First-principles data

1. CsBePuSe3 (P21/m): r²SCAN+rVV10 magnetization 0.32 T
2. MnNi6In (P4/mmm): r²SCAN magnetization 0.80 T, P(E_F) -26 %